Simulation summary

## SrMgLi2Ga2 [P-3m1, no. 164]
LDA results
remark: doubtful: it includes the strain energy of another functional's geometry
energy of formation: -0.27 eV/atom

## SrCu2SiS4 [I-42m, no. 121]
GGA-PBEsol results
remark: doubtful
mean electron mass: 0.49 m_e

## ScHfAu4 [C2/m, no. 12]
r2SCAN-L results
remark: doubtful: it includes the strain energy of another functional's geometry
energy of formation: -0.68 eV/atom

## CaCu4SbAs [Cmmm], at 6 GPa
PBEsol+SOC results
calculated band gap: 0.00 eV